Computed values

monoclinic HfTiTe4 (hafnium titanium telluride) (P2/m), at 1.5 GPa by HSE06+D3(BJ) -> theoretical E_gap 0.0 eV
trigonal Ga3AlNAs3 (P3m1) by HSE06 -> theoretical E_gap 0.0 eV
trigonal Ta2Nb2CN (P-3m1) by HSE06 -> theoretical E_gap 0.0 eV
Mg2SeTe (I-42d), +2.4% biaxial strain in the (001) plane by PBE0-1/3+SOC -> theoretical E_gap 4.1 eV
monoclinic Ta3Mo2WB6 (tantalum molybdenum tungsten boride) (C2) by HISS -> theoretical E_gap 0.0 eV
tetragonal SnGeO2 (P4mm), -1.5% biaxial strain in the (001) plane by HSE12 -> theoretical E_gap 1.5 eV
trigonal Ca2PbS3 (calcium lead sulfide) (P-3m1) by HSE06 -> theoretical E_gap 2.8 eV
VCuSe2 (P63mc) by v2-sregTM (remark: doubtful: the gap is so narrow that the bands may be crossed or inverted) -> theoretical E_gap 0.0 eV
NiAs-type TiAs (P63/mmc) by PBEsol+DMFT -> theoretical E_gap 0.0 eV
orthorhombic GaAl2P3 (gallium aluminum phosphide) (Pmn21) by HSE06 -> theoretical E_gap 2.2 eV
rhombohedral Ba2CuO2I (R-3m) by HSE06 -> theoretical E_gap 3.8 eV
monoclinic Mg2ZrTiO6 (magnesium zirconium titanium oxide) (C2/m) by revPBE0 -> theoretical E_gap 4.7 eV
Ca4N2HI (R-3m) by HSE12 -> theoretical E_gap 3.4 eV
cubic Hf-Pd-Ir compound Hf2PdIr (Fm-3m), on the lattice of Hf2MnIr by HSE06 -> theoretical E_gap 0.0 eV
rhombohedral InGaNAs (R3m), -3% biaxial strain in the (0001) plane by HSE06 -> theoretical E_gap 0.0 eV
tetragonal As3GaN4 (P-4m2) by PBEsol -> theoretical E_gap 0.0 eV